DFT results

r2SCAN meta-GGA run on 6H-zinc monosulfide, uniaxial strain ε = +1.5% along [11-20] finished: electron effective mass m* = 0.19 mₑ; vs experiment: unstrained ZnS (phase not stated): electron mass 0.28 m_e (at Γ)
vdW-DF-cx run on lead orthostannate (Pb2SnO4) (space group I4/mmm, tetragonal), under 3 GPa finished: electron effective mass m* = 0.31 mₑ
r2SCAN meta-GGA run on M-type lutetium orthotantalate, biaxially strained by +1% in the (100) plane (remark: doubtful) finished: electron effective mass m* = 1.48 mₑ
DFT (PBEsol) run on C6H12N2Te4Sn (space group C2/c, monoclinic) finished: electron effective mass m* = 1.81 mₑ
WC run on zinc-blende beryllium selenide (space group F-43m, cubic), biaxially strained by -2% in the (111) plane finished: electron effective mass m* = 0.33 mₑ
WC run on caesium cyanide (CsCN) (space group Pmmn, orthorhombic) (remark: doubtful) finished: electron effective mass m* = 1.08 mₑ
vdW-DF3-opt1 run on Cs3VO2S2 (space group Imm2) finished: electron effective mass m* = 1.65 mₑ
r2SCAN meta-GGA run on AlGeInMgO6 (space group R3, rhombohedral) finished: electron effective mass m* = 0.31 mₑ
LAK run on C18H10Cl2O2S2 (space group P-1, triclinic), uniaxial strain ε = -3.6% along [100] (remark: doubtful) finished: electron effective mass m* = 7.34 mₑ
HSE06 hybrid DFT run on ditantalum pentoxide (Ta2O5) (space group C2/m, monoclinic) finished: electron effective mass m* = 0.72 mₑ
HISS run on Sr2Te3 (space group P-1), on the lattice of Sr2Se3 finished: electron effective mass m* = 0.14 mₑ
r2SCAN+D3(BJ) run on C6H10Cl4N4Pt (space group P-1), at 1.5 GPa finished: electron effective mass m* = 2.63 mₑ
MS2 run on tristrontium tungstate (Sr3WO6) (space group C2/m, monoclinic), (010) biaxial strain, ε_∥ = +2%, ε_⊥ = 0 finished: electron effective mass m* = 0.97 mₑ
GLLB-SC run on CaF2 (space group Pnma) finished: electron effective mass m* = 0.59 mₑ
LAK run on CsInS2 (space group R-3m), on the lattice of CsScS2 finished: electron effective mass m* = 0.41 mₑ
AM05 run on HfO8SiTi2 (space group Pmmn, orthorhombic) finished: electron effective mass m* = 1.39 mₑ
GLLB-SC run on B3 beryllium telluride, uniaxial strain ε = -2.4% along [110] finished: electron effective mass m* = 0.36 mₑ
rVV10 run on C8H21NO4Se (space group P-1, triclinic) (remark: doubtful) finished: electron effective mass m* = 2.15 mₑ
rev-vdW-DF2 run on As2S2Se (space group R3m, rhombohedral), biaxially strained by -0.5% in the (0001) plane finished: electron effective mass m* = 0.19 mₑ
r2SCAN+rVV10 run on CdHg4PbSe2Te4 (space group C2, monoclinic) finished: electron effective mass m* = 0.61 mₑ
HSE06+D3 run on Al4Se4BrClI2 (space group P1), on the lattice of Al4Te4BrClI2 (remark: doubtful) finished: electron effective mass m* = 0.54 mₑ
DFT-LDA run on BeMnSe2 (space group I-42d, tetragonal) finished: electron effective mass m* = 2.04 mₑ
HSE06 hybrid DFT run on cesium trifluorozincate (CsZnF3) (space group Pm-3m, cubic) finished: electron effective mass m* = 0.41 mₑ
mBJ run on As4CaMg5 (space group P-3m1, trigonal), biaxially strained by +2% in the (0001) plane finished: electron effective mass m* = 0.43 mₑ
r2SCAN+rVV10 run on GaInS3 (space group Cmc21, orthorhombic), biaxially strained by +2.4% in the (010) plane finished: electron effective mass m* = 0.21 mₑ
mTASK run on As5B6Sb (space group Cm, monoclinic), using the B6P5Sb cell parameters (remark: doubtful) finished: electron effective mass m* = 0.26 mₑ
DFT (PBEsol) run on chalcopyrite magnesium germanium diarsenide, under 2 GPa finished: electron effective mass m* = 0.08 mₑ
r2SCAN+D3(BJ) run on CH8N4O4S (space group P-1, triclinic), under 1.5 GPa (remark: doubtful) finished: electron effective mass m* = 4.65 mₑ
r2SCAN meta-GGA run on Rb2TaNbO6 (space group Imm2) finished: electron effective mass m* = 0.56 mₑ
AK13 run on diniobium pentoxide (Nb2O5) (space group P-1, triclinic), under 8 GPa (remark: doubtful) finished: electron effective mass m* = 1.13 mₑ; vs experiment: Nb2O5 (α): electron mass 4 m_e (oxygen-deficient, n-type, Seebeck effect)
DFT (PBEsol) run on NiAs-type BaO (space group P63/mmc), at 4 GPa finished: electron effective mass m* = 0.49 mₑ; vs experiment: BaO (phase not stated) at ambient pressure: electron mass 0.59 m_e (600 K, Hall mobility)
DFT (PBEsol) run on O15Sb3Sr5Ta (space group P3m1, trigonal) finished: electron effective mass m* = 0.40 mₑ